[DFT-r2SCAN] yttrium chromium sulfide (YCrS3) (#62), at 300 K: frequency below which heat is carried (50%) = 63 cm-1, frequency below which heat is carried (90%) = 210 cm-1
[DFT-r2SCAN] BaP2Si2 (#105), at 300 K: frequency below which heat is carried (50%) = 36 cm-1, frequency below which heat is carried (90%) = 121 cm-1